The reaction Si-CH3 + H2O → Si-OH + CH4 of one molecule with one Si-CH3 bond in a-SiC:H with 42 at.% H (modeled as Si$_{40}$C$_{44}$H$_{60}$) (at one 1.88 Å bond picked as typical, with the attacked Si bonded to 4 C, and the leaving C to 3 H and 1 Si at angles of 106°, 108° and 120° to the bond, in the product) was studied in r²SCAN+rVV10 (remark: the glass is a bond-switching model), where its Bader charge of the attacked Si equals 2.92 e and its Bader charge of the molecule's O equals -1.45 e.

A Ga atom (bonded to 5 O; 3.45 Å from the defect) at an O vacancy holding one H (charge -1; as H on metal; the missing O was bonded to 2 Ga and 1 Zn; nearest metals In at 2.0 Å, In at 2.1 Å, In at 2.4 Å, Ga at 2.8 Å and Ga at 3.5 Å) in amorphous form of InGaZnO$_4$ was studied in r²SCAN (remark: not checked against measurements; a learned potential made the glass; it may ionize in a larger cell; metals trap two of the electrons, and in HSE06 such forms are almost never as stable as charge +1; without the cell's charged background, about 0.2 eV higher per unit of positive charge; with the core hole its sign may differ), where its initial-state Ga 1s binding-energy shift (relative to its element's mean in the defect-free film) equals -0.07 eV and its initial-state Ga 1s binding-energy shift (relative to the same atom without the defect) equals -0.12 eV.

Within HISS + one-dimensional multiphonon theory with HSE06 coupling, a fluorine interstitial defect in monoclinic ZrO$_2$ (space group P2$_1$/c, no. 14) (total magnetic moment 1 μB for q = 0 and 0 μB for q = -1, metastable configuration at q = -1) (remark: the host also self-traps holes; from an extrapolated curve; near or past the s-wave limit, so it only shows fast capture; such values missed their lab check badly, and real capture can be far faster) is found to have a direct multiphonon capture cross-section at 300 K (hole capture at charge -1) of 3.8e-15 cm².

Within PBE0-D3(BJ), the gas-phase reaction SiCl2(OMe2) → SiCl2 + Me2O is found to have a Si-O distance to the leaving ligand in the reactant of 2.028 Å, a total Wiberg-Mayer bond order to the leaving ligand of 0.40, a relaxed force constant of the bond that breaks of 59 N/m, a Bader charge on the leaving ligand in the reactant of 0.00 e and an electronic dissociation energy to unrelaxed fragments of 82 kJ/mol.

Within harmonic transition-state theory on rev-vdW-DF2, the reaction AlHF* → AlF* + H* on Ru(0001) (remark: this method missed its lab check on barriers) is found to have a log10 of the backward rate constant in s⁻¹ (300 °C, per site at unit coverages) of 12.3.

the gas-phase dissociation GaF3(SMe2) → GaF2(SMe2) + F was studied in PBE0-D3(BJ)//ωB97X-D3(BJ) (remark: not checked against measurements), where its bond dissociation energy at 0 K equals 5.35 eV.

Within optB88-vdW//rev-vdW-DF2, the reaction SiFI2* → SiI2* + F* on Ni-terminated δ-Ni2Si(100) (axes b < a < c) (remark: the same calculation in rev-vdW-DF2 missed its lab check) is found to have an activation barrier from the adsorbed reactant of 1.51 eV.

Within transition-state theory on r²SCAN+rVV10, the reaction O-H* + (O)2Hf(C5H5)(NMe2)* → (O)3Hf(C5H5)* + HNMe2 (later ligand exchange; following O-H* + HfCp(NMe2)3 → O-Hf(C5H5)(NMe2)2* + HNMe2 and then O-H* + O-Hf(C5H5)(NMe2)2* → (O)2Hf(C5H5)(NMe2)* + HNMe2; the grafted Hf is bonded to two O of the surface) on amorphous SiO$_2$ with an areal OH density of 4.1 groups/nm² (1.45 nm² simulation cell) (remark: this method missed its lab check on barriers; a lower path may exist; may be largely strain; one patch of a glass that a learned potential made) is found to have a log10 of the rate constant of crossing the barrier in s⁻¹ (100 °C) of -19.4, a log10 of the rate constant of crossing the barrier in s⁻¹ (200 °C) of -12.9, a log10 of the rate constant of crossing the barrier in s⁻¹ (300 °C) of -8.7 and a log10 of the rate constant of crossing the barrier in s⁻¹ (400 °C) of -5.7.

Within r²SCAN + Boltzmann transport, C54 TiSi2(100) with a flat, clean surface (primitive surface cell, with a the shortest axis and c the longest) (remark: this method missed its lab check on pure metals) is found to have a diffuseness 1 - p of electron scattering (share of drift momentum lost, 0 if specular) of 0.426, an added resistivity times thickness per surface of a thick film (averaged over current directions) of 11.19 μΩ cm nm, an added resistivity times thickness per surface of a thick film (current along [010]) of 10.31 μΩ cm nm, an added resistivity times thickness per surface of a thick film (current along [001]) of 12.07 μΩ cm nm, a diffuseness 1 - p of electron scattering (share of drift momentum lost, 0 if specular) (before relaxation) of 0.394 and an added resistivity times thickness per surface of a thick film (if it were fully diffuse) of 26.25 μΩ cm nm.

the dissociative attachment of a free electron to CoFCl$_2$ (gas phase, products CoFCl⁻ and Cl) was studied in ωB97M-V//ωB97X-D3(BJ) (remark: not checked against measurements), where its thermochemical threshold energy at 0 K equals -0.48 eV.

Within r²SCAN, decohesion between adjacent (100) planes in intermetallic RuAl (space group Pm$\bar{3}$m, no. 221) (interlayer spacing 1.49 Å at the cut, Ru termination on one face and Al on the other) (remark: not checked against measurements; r2SCAN probably overstates the clean faces' magnetism) is found to have a relaxed work of separation (both faces together, in the 1×1 cell) of 5.63 J/m², a rigid work of separation (both faces together, unrelaxed) of 6.11 J/m², a peak traction (in rigid separation) of 37.0 GPa, an opening at the peak traction of 0.67 Å and a rigid work of separation per broken bond of 0.56 eV.

Within HSE06 on r²SCAN+rVV10 geometries, monoclinic P21/c Hf$_{0.5}$Zr$_{0.5}$O$_2$ with 12.5% cation-site B doping and 3.12% of O sites vacant for charge compensation (zero external stress, random alloy modelled by one Hf$_{14}$Zr$_{14}$B$_4$O$_{62}$ SQS) (remark: not checked against measurements) is found to have an energy relative to the polar Pca21 phase of -79.3 meV per formula unit.